Calculated properties

Al3 Fe10 Pd17 (C2), (1 0 0)-oriented surface, slab: large
functional: the study of adsorption in BEEF-vdW (on RPBE's structures)
σ_BEEF-vdW(ΔE_ads(O)): 0.21 eV

Sc2GeTe (R-3m), (10-14) surface, slab: large
functional: the study of adsorption in BEEF-vdW (on RPBE's structures)
σ_BEEF-vdW(ΔE_ads(O)): 0.26 eV

Cu2 Ir1 Zn1 (C2/m), (0 0 1)-oriented surface, slab: large
functional: the study of adsorption in BEEF-vdW (on RPBE's structures)
σ_BEEF-vdW(ΔE_ads(O)): 0.26 eV
σ(E_ads) of CO from the BEEF-vdW ensemble: 0.11 eV
BEEF-vdW ensemble uncertainty in the adsorption energy difference between O and CO: 0.24 eV

Nb2N3 (Pnma), (013) surface, slab: large
functional: the study of adsorption in BEEF-vdW (on RPBE's structures)
σ_BEEF-vdW(ΔE_ads(O)): 0.30 eV

Ir3 Re1 (P6₃/mmc), (0001)-oriented surface, slab: large
functional: the study of adsorption in BEEF-vdW (on RPBE's structures)
σ_BEEF-vdW(ΔE_ads(O)): 0.32 eV
σ(E_ads) of CO from the BEEF-vdW ensemble: 0.13 eV
BEEF-vdW ensemble uncertainty in the adsorption energy difference between O and CO: 0.39 eV

Ir3 Mn1 (P6₃/mmc), (0001)-oriented surface
functional: the study of adsorption in BEEF-vdW (on RPBE's structures)
σ_BEEF-vdW(ΔE_ads(O)): 0.20 eV
σ(E_ads) of CO from the BEEF-vdW ensemble: 0.14 eV
BEEF-vdW ensemble uncertainty in the adsorption energy difference between O and CO: 0.26 eV

Co1 Ni3 (R3̄m), (0001)-oriented surface, slab: large
functional: the study of adsorption in BEEF-vdW (on RPBE's structures)
σ_BEEF-vdW(ΔE_ads(O)): 0.20 eV

Mo8 Nb4 Pd7 S16 Se8 (R3m), (0001)-oriented surface, slab: large
functional: the study of adsorption in BEEF-vdW (on RPBE's structures)
σ_BEEF-vdW(ΔE_ads(O)): 0.06 eV
σ(E_ads) of OOH from the BEEF-vdW ensemble: 0.31 eV
BEEF-vdW ensemble uncertainty in the adsorption energy difference between O and OOH: 0.29 eV